DFT (PBEsol) gives Ga2BAl3N6 [P31m] (-1% (0001) biaxial strain) a hole mass (harmonic mean over directions) of 0.609 m_e, an energy relative to the unstrained cell of 3.362 meV/atom and a mean in-plane stress, positive in tension of -5.319 GPa.
DFT (PBEsol) predicts that LuMnHg2 [P4/mmm] ((100) biaxial strain, ε∥ = +2%, ε⊥ = 0) has a density of states within about 0.4 eV of the Fermi level of 0.685 states/eV per atom, a largest spin moment on one atom of 3.839 μB, an energy relative to the unstrained cell of 8.688 meV/atom and a mean in-plane stress, positive in tension of 3.462 GPa.